DFT results

| formula | symmetry | functional | mean atomic volume [Å3/atom] |
|---|---|---|---|
| hexagonal Ti4GaSiC2 | No. 187 | PET-OMat-S (machine-learned potential) | 13.4 |